AlIn3P4 (P-43m)
functional: GGA-PBEsol
remark: doubtful: it includes the strain energy of another functional's geometry
InP–AlP mixing energy (F-43m endmembers as reference): 7.346 meV atom⁻¹